Calculated properties

[HISS + one-dimensional multiphonon theory with HSE06 coupling] 4H-SiC (space group P63mc), Ge on Si's site next to interstitial H, on the quasi-cubic site of Si, net spin 1 μB at charge 0 and 0 μB at charge -1 (remark: one charge is never the lowest (negative U); the pair isn't bound at some charges; from an extrapolated curve; other routes probably dominate; such values missed their lab check badly, and real capture can be far faster): hole-capture cross section of the -1 charge state at 300 K, direct multiphonon process = 4.2e-18 cm²
[HSE06 + one-dimensional multiphonon theory] c-Si, Zn(Si)–C(i) center, net spin 0 μB at charge 0 and 1 μB at charge -1, in a metastable form at charge 0 (remark: the same atoms are lower as another defect; other routes probably dominate; such values missed their lab check badly, and real capture can be far faster): direct multiphonon electron capture cross-section at 300 K, charge state 0 = 7.3e-23 cm², direct multiphonon electron capture cross-section at 150 K, charge state 0 = 1.4e-24 cm², direct multiphonon electron capture cross-section at 450 K, charge state 0 = 1.5e-21 cm², direct multiphonon rate coefficient for electron capture at T = 300 K into the defect with initial charge q = 0 = 1.5e-15 cm³/s, activation energy of the electron capture cross-section near 300 K, charge state 0 = 0.18 eV